Simulation summary

r2SCAN+rVV10 predicts that MeSH adsorbed on amorphous SiO2 with 4.1 OH per nm² (0.69 intact molecules per nm²) (remark: this method missed its lab check; one small patch, and a learned potential made the glass; the surface is metastable, as it has a lower form) has an electronic adsorption energy ΔE_ads, exothermic negative of -0.65 eV.